Simulation summary

DFT (LDA) predicts that F substituting for S in Ti4C2SSe in P-6m2 (1 in 4) has a density of states N(E) averaged over approximately E_F ± 0.4 eV of 0.394 states/eV per atom.
WC gives the (10-10) MgSc2Pd3 surface in P-3m1, No. 164 (film thickness 4.0 Å) a density of states N(E) averaged over approximately E_F ± 0.2 eV of 0.577 states/eV per atom.
DFT-PBEsol predicts that P incorporated on the O sublattice (P_O) (next to 2 Bi) in Bi6MoO12 in R-3, No. 148 (1/24 substitution) has a total spin moment m_s of the cell of 1 μ_B and a maximum local spin moment of 0.409 μ_B.
DFT-HSE06 gives okayamalite (Ca2B2SiO7) a theoretical smallest direct gap of 7.823 eV.
r2SCAN+SOC gives a neutral Y vacancy in Y2Pd6B in Fm-3m (36-atom cell) a density of states N(E) averaged over approximately E_F ± 0.4 eV of 0.377 states/eV per atom.
mBEEF gives the (100) CsRbOsO4 surface in I-4, No. 82 (film thickness 6.6 Å) an ionisation energy of 3.7 eV.
DFT (LDA) gives the (100) Sc2ZrGa2 surface in P4/mbm, No. 127 (film thickness 11.4 Å) (remark: doubtful: it includes the strain energy of another functional's geometry) a surface energy of 1.9 J/m².
r2SCAN+rVV10 gives Ti5Ru4Rh in P4/mmm, No. 123 a formation enthalpy of -0.8 eV per atom.
optB88-vdW gives a freestanding sheet of CaTlSCl in R3m, No. 160 (2-layer) (remark: doubtful) an E_vac − E_CBM of 6.6 eV.
r2SCAN+rVV10 predicts that the (001) surface of KAsF6 in C2/m (16.8 Å film) has an E_vac − E_CBM of 3.6 eV.
DFT-PBEsol gives BaPt2Al2 in P4/nmm, No. 129 a formation enthalpy of -0.8 eV per atom.
SOGGA predicts that the (10-11) lead hafnate surface in R-3, No. 148 (film thickness 13.9 Å) has an E_vac − E_CBM of 2.7 eV.
DFT-HSE06 predicts that a neutral Si monovacancy (V_Si) (site 2 of 4) in W3Ti5Si8 in Pmm2, No. 25 (pure-element reservoirs, 32-atom supercell) (remark: doubtful: it includes the strain energy of another functional's geometry) has a defect formation energy of 2.6 eV.
HISS gives the (100) AgCu4Al2 surface in I4/mmm, No. 139 (film thickness 7.5 Å) a theoretical band gap E_g of 0.0 eV.
DFT-PBEsol predicts that Mg3Y3PtPd2 in P-62m has a lowest zone-centre optic mode frequency (negative when imaginary) of 82.34 cm-1.
rev-vdW-DF2 gives the (101) Sr2BiF2 surface in I4/mmm, No. 139 (film thickness 15.5 Å) (remark: doubtful) a workfunction of 2.4 eV.